Formula, Space group, Case, Method, Remark, CBM effective mass [m0], lab value
orthorhombic GeSc2Se2Te2, #44, -2.4% uniaxial strain along [001], GGA-PBE, -, 0.45, -
rhombohedral sodium niobate, #161, -0.75% uniaxial strain along [0001], optB86b-vdW, doubtful, 1.00, -
6H-silicon carbide, -, -1.2% biaxial strain in the (11-20) plane, GFN1-xTB (tight binding), -, 0.59, "unstrained SiC (6H, P63mc): electron mass = 0.69 m_e"
orthorhombic ordered Zr0.75Ti0.25O2, #21, -, GLLB-SC, -, 1.19, -
monoclinic ordered Hg0.375Zn0.625S, #6, +1% uniaxial strain along [010], GGA-PBE, -, 0.13, -
monoclinic ordered Mg0.125Zn0.875O, #6, -1% uniaxial strain along [001], GGA-PBE, -, 0.18, -
In4Al2P5As, Pmm2, -, GGA-PBEsol, -, 0.10, -
tetragonal lithium hexafluoroplatinate(IV), #136, +1% biaxial strain in the (001) plane, GGA-PBE, doubtful, 2.35, -
Zn2Ga3AlO8, R-3m, -, GGA-PBEsol, -, 0.26, -
rhombohedral barium manganite, #160, -, r²SCAN, doubtful, 3.22, -
trigonal ordered Hf0.5Ti0.5O2, #164, on the lattice of HfSiO4, r²SCAN, -, 0.91, -
rhombohedral GaAl6N7, #160, -, LDA, -, 0.37, -